DFT results

compound	space group	case	method	result
(11-20) rhombohedral In2CoNiSb2 surface	R3m, no. 160	thickness t = 8.7 Å	vdW-DF-C09	work function 4.38 eV
tetragonal IrRhNi2Al4	P4/mmm, no. 123	copper replacing nickel (CuNi), 1 of 8 replaced	LDA	density of states within about 0.4 eV of the Fermi level 0.382 states/eV per atom
(010) orthorhombic LaPTe surface	Pnma, no. 62	thickness t = 4.0 Å	r2SCAN	ionization potential 5.34 eV
L12 AuCu3	-	zinc replacing gold (ZnAu), 1 of 8 replaced	r2SCAN+SOC	density of states within about 0.4 eV of the Fermi level 0.295 states/eV per atom